Calculated properties

Within HSE06+D3, an isolated sheet of monoclinic Hf2S4Se2Zr (C2) (3 layers) is found to have a theoretical E_g of 1.64 eV.
tetragonal BaFeMnP2 (I-4m2) was studied in LDA (remark: doubtful), where its magnetic moment per atom equals 0.26 μ_B/atom.
monoclinic AgAsBiCuSr2 (Cm) was studied in r2SCAN, where its D(E) averaged from about 0.4 eV below to about 0.4 eV above E_F equals 0.077 states/eV per atom and its energy relative to the composition-weighted average of Sr2AgCuAs2 and Sr2AgCuBi2 in their P-6m2 forms equals 18.09 meV atom⁻¹.
Within SevenNet-l3i5 (machine-learned potential), hexagonal Ba4Nb2O9 (P6_3/m) is found to have an E_form of -2.82 eV/atom.
The (10-10) facet of hexagonal CrPPd (P-62m) (16.4 Å film) was studied in HISS, where its theoretical E_g equals 0.00 eV.
Within vdW-DF2, triclinic Ca3Ni4Sr5 (P1) is found to have a D(E) averaged from about 0.4 eV below to about 0.4 eV above E_F of 0.934 states/eV per atom.
orthorhombic Ge2Sn2Y3 (Cmcm) was studied in r2SCAN, where its average volume per atom equals 24.6 Å³/atom.
Mn at the vanadium position in trigonal AuPdS4V2 (P-3m1) (1 in 8) was studied in HSE06, where its substitutional energy equals 3.61 eV.